Computed values

Within HISS, an O vacancy with added 2 Cl near the interface of amorphous SiO2 on amorphous InGaZnO4 (0.8 Å into the amorphous InGaZnO4 from interface 1) (remark: one site in one model; a lower structure may be missing; includes a wider rearrangement of the stack; its depth differs with its charge; not checked against measurements) is found to have a binding energy of 2 Cl relative to free atoms (positive = bound), in charge state +2 before and after of 1.45 eV and a total detachment energy of 2 Cl to free atoms, Fermi level at the valence band edge of amorphous InGaZnO4 of 1.45 eV.